Calculated properties

PBEsol gives Hf4C2SbTe (space group #187) a stiffness matrix element C44 of 123.7 GPa, a VRH Poisson's ratio of 0.273, a longitudinal wave speed cL in a polycrystal of 4.716 km s⁻¹, an isotropic aggregate VS of 2.636 km s⁻¹ and a Debye temperature from elastic constants of 339.7 K.
r²SCAN gives Ba2Cu (space group #38) an E_f of 0.09 eV/atom.
PBEsol predicts that LiAgO (space group #216) has an E_f of -0.68 eV/atom.
r²SCAN gives Rb2La2SSe3 (space group P3m1) a static εr of 11.7.